orthorhombic GeTe2 [#60], +4.5% [100]/[001] shear strain | vdW-DF3-opt2 (remark: without LO-TO splitting) | top zone-centre optical mode 151 cm^-1